Task: estimate the r²SCAN result for BiAlCdTe (space group R3m).
Answer: heat of formation -0.3 eV per atom

Task: estimate the BLYP result for RuW<sub>4</sub>Ta (space group P-3m1).
Answer: N(E) within ~0.2 eV of E<sub>F</sub> 0.886 states/eV per atom